Calculated properties

At the MACE-MPA-0 (machine-learned potential) level, CoPSe [Pca21] shows a G_VRH of 99.91 GPa, a Young's modulus (Voigt–Reuss–Hill average) of 244.7 GPa, a νH of 0.225, a longitudinal sound velocity vl (polycrystalline) of 6.673 km/s, a polycrystalline shear wave velocity of 3.977 km/s and a Debye temperature (elastic) of 533.9 K. According to MACE-MPA-0 (machine-learned potential), Pd₃Au₇ [No. 12] has a G_VRH of 34.95 GPa, a Young's modulus (Voigt–Reuss–Hill average) of 96.92 GPa and a νH of 0.387. At the PET-MAD-S 1.6 (machine-learned potential) level, AgPdAuSn₄ [No. 10] shows a G_VRH of 19.66 GPa, a Young's modulus (Voigt–Reuss–Hill average) of 54.05 GPa, a frequency of the highest optical mode at Γ in the computed cell of 175.6 cm⁻¹, an energy of mixing ΔE_mix (reference states: Pd₂AuSn₄ and Ag₂AuSn₄, both in space group R3̄m) of 5.801 meV atom⁻¹, a νH of 0.375 and a longitudinal sound velocity vl (polycrystalline) of 3.273 km/s. According to SevenNet-0 (machine-learned potential), LiCu2TaSeS3 [Cm] has a G_VRH of 11.01 GPa, a Young's modulus (Voigt–Reuss–Hill average) of 28.11 GPa, a frequency of the highest optical mode at Γ in the computed cell of 404.8 cm⁻¹, an energy of mixing ΔE_mix (reference states: LiCu₂TaSe₄ and LiCu₂TaS₄, both in space group P4̄2m) of -1.546 meV atom⁻¹, a νH of 0.277 and a longitudinal sound velocity vl (polycrystalline) of 2.897 km/s.